Calculated properties

1. (211) B2 RhSc surface: PBE surface energy σ 1.8 J/m^2